First-principles data

formula & symmetry & case & functional & remark & highest Γ-point phonon frequency [cm⁻¹] \\
\hline
CaAu2P & Cm & - & PET-OMat-S (machine-learned potential) & without LO-TO splitting & 330 \\
GaAl5N6 & P3m1 & -2% uniaxial strain along [0001] & PBEsol & without LO-TO splitting & 869 \\
Cu2NiSiO4 & P2/m & -0.8% uniaxial strain along [001] & HSE06 & without LO-TO splitting & 813 \\
tetragonal GaPSe4 & P-42c, tetragonal & at 1.5 GPa & HSE06+D3 & without LO-TO splitting & 471 \\
TiSe2 & Fd-3m & on the lattice of TiS2 & CHGNet 0.3.0 (machine-learned potential) & without LO-TO splitting & 206 \\
cubic KNa2As & Fm-3m, cubic & - & LDA & without LO-TO splitting & 167 \\
Sn3Ge5 & P-4m2 & -0.75% biaxial strain in the (110) plane & r2SCAN & without LO-TO splitting & 260 \\
tetragonal ScPd4InGa2 & P4/mmm, tetragonal & - & HSE06 & without LO-TO splitting & 247 \\
Ba2HFBr2 & P-4m2 & - & PBEsol & without LO-TO splitting & 804 \\
hexagonal Ti2AgCuAl2 & P-6m2, hexagonal & - & HSE06 & without LO-TO splitting & 341 \\
tetragonal WRu3Al2 & P4/mmm, tetragonal & +1% biaxial strain in the (100) plane & PET-OMat-S (machine-learned potential) & without LO-TO splitting & 344 \\
tetragonal SrSnS2 & P4/mmm, tetragonal & - & HSE06 & without LO-TO splitting & 231 \\
tetragonal ZnHg4Se2Te3 & I-4m2, tetragonal & - & MACE-MPA-0 (machine-learned potential) & without LO-TO splitting & 162 \\
orthorhombic Hf2Pb2CGe3 & Pmm2, orthorhombic & - & r2SCAN & without LO-TO splitting & 612 \\
monoclinic Ge3Si6C & Cm, monoclinic & +1.5% uniaxial strain along [001] & r2SCAN & without LO-TO splitting & 622 \\
InVO2 & R-3m & +1.5% shear strain between [0001] and [1-100] & PBEsol & without LO-TO splitting & 486 \\